{"compound": "tetragonal Al4As4InSb", "space_group": "I-4m2", "method": "r²SCAN", "ρ [g cm⁻³]": 4.250, "mean NN distance [angstrom]": 2.510, "lattice constant a [angstrom]": 4.144, "c-axis lattice parameter [angstrom]": 29.32, "average In-site bond length (4 nearest neighbors) [angstrom]": 2.621}
{"compound": "ilmenite-type cadmium metastannate", "system": "+2.4% uniaxial strain parallel to [1-100]", "method": "r²SCAN+D3(BJ)-ATM", "electron effective mass m* [m_e]": 0.20}